| Crystal | Symmetry | Case | Method | Remark | Result | observed |
|---|---|---|---|---|---|---|
| MnFe2Ni3 | Pmma | - | MEAM (force field) | - | V/N 11.6 Å³ per atom | - |
| Bi2RuFeO6 | C2/m | - | PBE | - | electronic DOS in a window of about ±0.2 eV centered on the Fermi energy 0.546 states/eV per atom; degree of spin polarisation around E_F -52.68 %; maximum atom-resolved spin moment 3.320 μ_B | - |
| barium zirconium titanium oxide Ba₃ZrTi₂O₉ | P4mm | - | MACE-MPA-0 (machine-learned potential) | - | V/N 14.0 Å³ per atom | - |
| HfGeTiO₆ | P3m1 | - | PBEsol | doubtful | effective mass of electrons 1.33 m_0 | - |
| ordered Sc₀.₇₅Al₀.₂₅N | R3̄m | biaxial ε_∥ = +0.75%, (101̄0) plane | PBE | - | V/N 10.9 Å³ per atom | - |
| Sb2Ga2PAs3 | Pm | - | PET-OMat-S (machine-learned potential) | - | bulk modulus B_0 16 GPa | - |
| lanthanum aluminum tantalum oxide La₂AlTaO₇ | Cmmm | - | PBE | - | V/N 14.7 Å³ per atom | - |
| intermetallic CoPd | P4/mmm | spin-polarized, FM | PBEsol | - | total magnetic moment per atom 1.12 μ_B/atom | CoPd (Fm-3m): saturation moment per atom 1.16 μB (extrapolated to 0 K and infinite field, magnetic induction) |
| ordered TlCl₀.₅I₀.₅ | Amm2 | -4.5% [100] uniaxial strain | LDA | - | V/N 31.2 Å³ per atom | - |
| ordered Cd₀.₅Mg₀.₅S | P3m1 | - | PET-OMat-S (machine-learned potential) | - | enthalpy of formation -1.03 eV per atom | - |
| calcium strontium titanium oxide CaSrTi₂O₆ | Fm3̄m | - | PBEsol | - | ρ 4.573 g/cm3; average nearest-neighbor distance 2.096 Å; lattice parameter a 7.742 Å; mean distance d_avg of the 12 nearest atoms from the Ca site 2.737 Å | - |
| Mg2SnGeO6 | Cm | -1.5% biaxial strain in the (100) plane, other dimensions held | WC | - | computed lowest direct bandgap 0.554 eV | - |
| HfSSe | - | sheet | WC+SOC | - | electron affinity (EA) 5.22 eV | - |
| intermetallic CoNiSn₈ | C222 | - | vdW-DF-cx | - | electronic DOS in a window of about ±0.2 eV centered on the Fermi energy 0.526 states/eV per atom | - |
| InGaO3 | R3c | R3 order with 100% unlike pairs | PW91 | doubtful: it includes the strain energy of another functional's geometry | energy relative to the ordered R3̄ structure 0.725 meV per atom | - |
| GeScInSe4 | I-4m2 | - | PET-OMat-S (machine-learned potential) | without LO-TO splitting | highest Γ-point phonon frequency 247 cm^-1 | - |
| TaMoS4 | - | sheet | LDA (VWN) | - | computed band gap 0.00 eV | - |
| HgZn₃S₂Te₂ | P3m1 | biaxial ε_∥ = -3%, (0001) plane | PBEsol | - | lattice parameter a 4.009 Å; c lattice constant 27.69 Å; ρ 6.172 g/cm3; average nearest-neighbor distance 2.425 Å; distance from tellurium to the closest atom in its first coordination shell 2.551 Å; longest Te–neighbour distance in the first coordination sphere 2.760 Å | - |
| strontium tin oxide Sr₅SnO₆ | - | sheet | SevenNet-l3i5 (machine-learned potential) | - | average in-plane Young's modulus of the sheet 25.11 N/m | - |
| Sc₂In₂AlBN₆ | Cm | - | PBE | - | enthalpy of formation -0.79 eV per atom | - |
| Bi₂SSeTe | P2₁/m | - | r2SCAN | - | computed band gap 0.43 eV | - |
| ordered Zr₀.₅Ti₀.₅Si | Pmc2₁ | - | PET-MAD-S 1.6 (machine-learned potential) | - | enthalpy of formation -0.86 eV per atom | - |
| α-quartz-type carbon dioxide | - | - | GW (G0W0@PBE) | - | computed band gap 9.08 eV | - |
| TiTaRu2 | P4/mmm | -0.5% biaxial strain in the (001) plane | PBE | doubtful: the average over energy may be far from the value at the Fermi level itself, and can even change the other way | electronic DOS in a window of about ±0.2 eV centered on the Fermi energy 0.787 states/eV per atom | - |
| cobalt nickel silicide Co₃Ni₂Si₁₀ | C2/m | - | MACE-MPA-0 (machine-learned potential) | - | enthalpy of formation -0.46 eV per atom | - |
| scandium aluminum indium nitride Sc₂AlIn₃N₆ | P2/m | - | PET-OMat-S (machine-learned potential) | - | V/N 11.8 Å³ per atom | - |
| ordered Ge₀.₇₅Si₀.₂₅ | P6̄m2 | -1.5% [0001] uniaxial strain | GFN1-xTB (tight binding) | without LO-TO splitting | highest Γ-point phonon frequency 329 cm^-1 | - |
| InGa3O6 | R-3 | R-3 order with 12% unlike pairs | LDA | doubtful: it includes the strain energy of another functional's geometry | energy relative to the ordered R3 structure 3.122 meV per atom | - |
| cubic boron monophosphide | - | - | PBE | - | hole effective mass (harmonic mean over directions) 0.282 m_0 | - |
| intermetallic Pt₆ZnIn | P4/mmm | - | PBE | - | V/N 15.9 Å³ per atom | - |
| In3AlSb4 | Cm | - | optB88-vdW | doubtful: it includes the strain energy of another functional's geometry | relative energy taking the Cm atomic ordering with 42% unlike-species pairs as zero 5.402 meV per atom | - |
| ilmenite sodium metaantimonate | - | biaxial ε_∥ = -1%, (0001) plane | PBEsol | - | computed lowest direct bandgap 3.068 eV | unstrained NaSbO3 (ilmenite, R-3): band gap 3.6 eV |